Calculated properties

HSE06 run on interstitial H near the interface of SiO2 on Si(001) (model 2), 5.3 Å into the amorphous SiO2 from interface 1, bonded to 1 O at charge +1, bonded to 1 Si at charge -1 (remark: one site in one model; its depth differs with its charge; this method missed its lab check; includes rebonding) finished: offset ΔQ of the potential energy minima in the configuration coordinate diagram, +1/-1 = 9.0 amu^½ Å
HISS run on beta-Si3N4 (P6_3/m), N-on-Si antisite (N(Si)), total magnetic moment 1 μB for q = 0 and 0 μB for q = -1, metastable configuration at q = 0 finished: generalized coordinate change ΔQ, charge states 0/-1 = 1.00 amu^½ Å, largest single-atom relaxation between charge states 0 and -1 = 0.11 Å
HSE06 run on V_O near the HfSiO4/Si(001) interface, interface 2 (bottom Si(001) face against a-HfSiO4), d = 5.7 Å into the HfSiO4, site bonded to 2 Si atoms (remark: one site in one model; a metastable level; not converged with the cell's size; a lower structure may be missing; this method missed its lab check; includes rebonding) finished: offset ΔQ of the potential energy minima in the configuration coordinate diagram, +2/+1 = 11.4 amu^½ Å
r2SCAN run on 4H-SiC, Pt substituting for Si (Pt(Si)), h configuration on the Si sublattice, M(q = -1) = 3 μ_B, M(q = -2) = 2 μ_B finished: generalized coordinate change ΔQ, charge states -1/-2 = 0.73 amu^½ Å, largest single-atom relaxation between charge states -1 and -2 = 0.07 Å
DD-r²SCAN run on Si2N2O (Cmc21), Zn on Si's site, net spin 3 μB at charge +1 and 2 μB at charge 0, in a metastable form at charge 0 (remark: the spin is unsure) finished: generalized coordinate change ΔQ, charge states +1/0 = 1.30 amu^½ Å, largest single-atom relaxation between charge states +1 and 0 = 0.12 Å
HISS run on InP, Ir substituting for In (Ir(In)), N↑ − N↓ equivalent to 1 μB at q = +1 and 2 μB at q = 0 (remark: the spin is unsure) finished: generalized coordinate change ΔQ, charge states +1/0 = 2.60 amu^½ Å, largest single-atom relaxation between charge states +1 and 0 = 0.12 Å
DD-r²SCAN run on alpha-quartz SiO2, Fe interstitial defect (Fe(i)), total magnetic moment 3 μB for q = +1 and 4 μB for q = 0, metastable configuration at q = +1 finished: generalized coordinate change ΔQ, charge states +1/0 = 14.66 amu^½ Å, largest single-atom relaxation between charge states +1 and 0 = 1.53 Å
r2SCAN run on Si, Cl-S pair (Cl(i)–S(Si)), N↑ − N↓ equivalent to 0 μB at q = +1 and 1 μB at q = 0 (remark: it has rearranged away from the named sites) finished: generalized coordinate change ΔQ, charge states +1/0 = 7.24 amu^½ Å, largest single-atom relaxation between charge states +1 and 0 = 0.84 Å